DFT results

Calculations on the reaction NHNH* → 2 NH* on N-terminated ε-TaN(10-11) with RPBE//rev-vdW-DF2 yield an activation energy (Ea) relative to the adsorbed reactant state of 0.93 eV and an Ea,app (from the gas-phase reactant) of -2.66 eV.